DFT results

GGA-PBE gives PtPdSi2 [Pmn2_1] (shear strain of +1.12% between the [001] and [100] directions) a near-Fermi-level density of states (DOS, window half-width ≈ 0.2 eV) of 0.230 states/eV per atom.
WC gives a sheet of PdBr2 (using the NiBr2 cell parameters) a near-Fermi-level density of states (DOS, window half-width ≈ 0.2 eV) of 1.640 states/eV per atom.